Relaxed structures from a DFT study of the reaction MoO2F2* → MoO2F* + F* on Mo(110) precovered with 10.7 O per nm²

They can include metastable forms and reference structures, such as a clean host or a free molecule. Learned potentials proposed many of the starting structures, and made any amorphous part.

A slab (Mo64O12), relaxed in rev-vdW-DF2 with the first 32 atoms held:
76
Lattice="10.9074 0 0 -3.6358 10.2836 0 0 0 22.5" pbc="T T F"
Mo 0 0 6
Mo 2.727 0 6
Mo 5.454 0 6
Mo 8.181 0 6
Mo -0.909 2.571 6
Mo 1.818 2.571 6
Mo 4.545 2.571 6
Mo 7.272 2.571 6
Mo -1.818 5.142 6
Mo 0.909 5.142 6
Mo 3.636 5.142 6
Mo 6.363 5.142 6
Mo -2.727 7.713 6
Mo 0 7.713 6
Mo 2.727 7.713 6
Mo 5.454 7.713 6
Mo 0.909 1.285 8.226
Mo 3.636 1.285 8.226
Mo 6.363 1.285 8.226
Mo 9.089 1.285 8.226
Mo 0 3.856 8.226
Mo 2.727 3.856 8.226
Mo 5.454 3.856 8.226
Mo 8.181 3.856 8.226
Mo -0.909 6.427 8.226
Mo 1.818 6.427 8.226
Mo 4.545 6.427 8.226
Mo 7.272 6.427 8.226
Mo -1.818 8.998 8.226
Mo 0.909 8.998 8.226
Mo 3.636 8.998 8.226
Mo 6.363 8.998 8.226
Mo 4.572 2.562 10.45
Mo 6.391 5.108 10.429
Mo 3.638 5.15 10.446
Mo 5.454 7.706 10.448
Mo 8.179 0.004 10.471
Mo -0.907 2.57 10.477
Mo 1.837 2.566 10.464
Mo 7.298 2.557 10.458
Mo -1.804 5.123 10.479
Mo 0.927 5.135 10.483
Mo -2.715 7.692 10.482
Mo 0.037 7.676 10.488
Mo 2.754 7.701 10.47
Mo -3.621 10.28 10.481
Mo -0.876 10.263 10.495
Mo 1.866 10.26 10.473
Mo 3.688 1.163 12.649
Mo 2.782 3.699 12.629
Mo 5.436 3.854 12.573
Mo 4.641 6.362 12.555
Mo 6.439 9.038 12.64
Mo 0.967 1.222 12.74
Mo 6.378 1.282 12.724
Mo 9.156 1.312 12.72
Mo 0.045 3.758 12.72
Mo -0.814 6.353 12.719
Mo 7.305 6.49 12.67
Mo -1.686 8.933 12.734
Mo 1.02 8.851 12.705
Mo 8.171 3.903 12.751
Mo 1.911 6.28 12.801
Mo 3.825 9.001 12.793
O 5.007 0.228 13.843
O 3.316 7.323 13.818
O 2.323 0.308 13.896
O 7.732 0.324 13.902
O 10.447 0.325 13.897
O 1.446 2.869 13.888
O 6.67 2.981 13.853
O 9.503 2.951 13.922
O 0.54 5.408 13.908
O 8.582 5.555 13.887
O -0.364 7.99 13.91
O 7.716 8.104 13.859
